When the reaction Ti(N(CH3)2)2Cl* → Ti(N(CH3)2)2* + Cl* on Si-terminated C54-TiSi2(111) is calculated with rev-vdW-DF2, the titanium-chlorine distance in the activated complex (bond being broken) is 3.32 angstrom, the rigid-slab imaginary frequency at the first-order saddle point, given as a positive number is 47 cm-1, the net adsorbate charge at the transition state from Bader analysis is -0.37 e and the ΔE_ZPE‡ for the forward reaction is -0.04 eV.
When the bond-breaking step that turns adsorbed Ti(CH3)Cl into adsorbed Ti(CH3) plus chlorine adatom on N/Ti-terminated TiN(100) is calculated with rev-vdW-DF2, the titanium-chlorine distance in the activated complex (bond being broken) is 3.83 angstrom, the rigid-slab imaginary frequency at the first-order saddle point, given as a positive number is 63 cm-1, the net adsorbate charge at the transition state from Bader analysis is -0.31 e and the ΔE_ZPE‡ for the forward reaction is -0.02 eV.
When formation of Ti(CH3)Cl2* and HCl* from Ti(CH3)Cl3* and H* on Al-terminated γ-TiAl(110) is calculated with rev-vdW-DF2, the titanium-chlorine distance in the activated complex (bond being broken) is 4.17 angstrom, the dTS(Cl-H), forming bond is 1.51 angstrom, the rigid-slab imaginary frequency at the first-order saddle point, given as a positive number is 460 cm-1, the net adsorbate charge at the transition state from Bader analysis is -1.53 e and the ΔE_ZPE‡ for the forward reaction is -0.13 eV.